Compound & Space group & Functional & Remark & Energy of mixing from TiMoSe4 and TiWSe4 in the P-6m2 structure [meV/atom] \\
\hline
WMo$_2$Ti$_3$Se$_{12}$ & P-62m & LDA+SOC & doubtful: it includes the strain energy of another functional's geometry & -0.912 \\